Computed values

bare Ru(0001) as against amorphous TiO2 with 4.1 × 10¹⁴ OH/cm², initial uptake of dicarbonyl(cyclopentadienyl)(ethyl)ruthenium with no inhibitor, precursor at 10 Pa | transition-state theory on r2SCAN+rVV10 (no better than guessing on published processes) (remark: this method missed its lab check on sticking probabilities; first steps on ideal surfaces, not a film's selectivity; one patch of a glass that a learned potential made; this approach missed its lab check on selectivity; uptake on Ru(0001) may be too high) | log10 uptake rate on Ru(0001) minus log10 uptake rate on TiO2 at 150 °C 7.3 | log10 uptake rate on Ru(0001) minus log10 uptake rate on TiO2 at 250 °C 7.0 | log10 uptake rate on Ru(0001) minus log10 uptake rate on TiO2 at 350 °C 6.7